Simulation summary

Within DFT (r2SCAN), KNaMg₂Si₄O₁₀F₂ (C2/m) is found to have a stiffness coefficient c11 of 251 GPa, a stiffness coefficient c12 of 92.7 GPa, a stiffness coefficient c13 of 15.9 GPa, a stiffness coefficient c22 of 257 GPa, a stiffness coefficient c23 of 19.5 GPa and a stiffness coefficient c33 of 68.8 GPa.

Zr₃Te₄ (C2/m) was studied in r2SCAN+rVV10, where its stiffness coefficient c46 equals 8.9 GPa.

Within DFT (r2SCAN), Ca3MgPd4 (P4/mmm) is found to have a stiffness coefficient c11 of 85.8 GPa, a stiffness coefficient c12 of 56.6 GPa, a stiffness coefficient c13 of 54.9 GPa, a stiffness coefficient c33 of 104 GPa, a stiffness coefficient c44 of 31.0 GPa and a stiffness coefficient c66 of 31.6 GPa.

Within r2SCAN+U+rVV10, ungemachite (K₃Na₈Fe(NO₃)₂(SO₄)₆·6H₂O) is found to have a stiffness coefficient c11 of 55.8 GPa, a stiffness coefficient c12 of 21.3 GPa, a stiffness coefficient c13 of 24.1 GPa, a stiffness coefficient c33 of 59.5 GPa, a stiffness coefficient c44 of 16.4 GPa and a stiffness coefficient c14 of 4.2 GPa.

Within DFT (r2SCAN), Mg₃Mn₄S₈ (C2/m) is found to have a stiffness coefficient c46 of 0.2 GPa.

Within DFT (r2SCAN), CaLaSn6 (P4/mmm) is found to have a stiffness coefficient c11 of 82.0 GPa, a stiffness coefficient c12 of 41.6 GPa, a stiffness coefficient c13 of 40.8 GPa, a stiffness coefficient c33 of 77.3 GPa, a stiffness coefficient c44 of 29.3 GPa and a stiffness coefficient c66 of 34.8 GPa.

Y₂CoNi₃Si₄ (P4̄m2) was studied in DFT (r2SCAN), where its stiffness coefficient c11 equals 263 GPa, its stiffness coefficient c12 equals 59.6 GPa, its stiffness coefficient c13 equals 112 GPa, its stiffness coefficient c33 equals 235 GPa, its stiffness coefficient c44 equals 99.4 GPa and its stiffness coefficient c66 equals 65.4 GPa.

UOTe (P4/nmm) was studied in DFT (r2SCAN), where its stiffness coefficient c11 equals 166 GPa, its stiffness coefficient c12 equals 78.5 GPa, its stiffness coefficient c13 equals 49.8 GPa, its stiffness coefficient c33 equals 44.6 GPa, its stiffness coefficient c44 equals 59.3 GPa and its stiffness coefficient c66 equals 85.2 GPa.

Sc₂GeO₅ (C2/c) was studied in DFT (r2SCAN), where its stiffness coefficient c46 equals 2.0 GPa.

Within DFT (r2SCAN), TmBe13 (Fm-3c) is found to have a stiffness coefficient c11 of 315 GPa, a stiffness coefficient c12 of 15.6 GPa and a stiffness coefficient c44 of 123 GPa.

Within DFT (r2SCAN), TiNb₂Bi (Cmcm) is found to have a stiffness coefficient c11 of 166 GPa, a stiffness coefficient c12 of 71.8 GPa, a stiffness coefficient c13 of 76.9 GPa, a stiffness coefficient c22 of 195 GPa, a stiffness coefficient c23 of 92.1 GPa and a stiffness coefficient c33 of 162 GPa.

KLi₃GeO₄ (P1̄) was studied in DFT (r2SCAN), where its stiffness coefficient c24 equals 8.4 GPa, its stiffness coefficient c25 equals -1.9 GPa, its stiffness coefficient c26 equals 4.8 GPa, its stiffness coefficient c34 equals 5.1 GPa, its stiffness coefficient c35 equals -0.6 GPa and its stiffness coefficient c36 equals 1.2 GPa.